formula  symmetry  functional  volume [Å³ per atom]
Na2CdCl4  Imma  DFT (r2SCAN)  26.1